DFT results

B4 ZnO, ε_biax = +0.75% in the (0001) plane
functional: DFT (PBEsol)
ε_⊥ (normal to the (0001) plane): -0.781 %

hexagonal LaCl3, ε_biax = -4.5% in the (0001) plane
functional: DFT (PBEsol)
ε_⊥ (normal to the (0001) plane): 4.018 %

α-GeTe (R3m), ε_biax = +1.6% in the (0001) plane
functional: DFT (r2SCAN)
ε_⊥ (normal to the (0001) plane): -1.612 %

TiSiC2 (R3m), ε_biax = -0.75% in the (0001) plane
functional: DFT (PBEsol)
ε_⊥ (normal to the (0001) plane): 0.409 %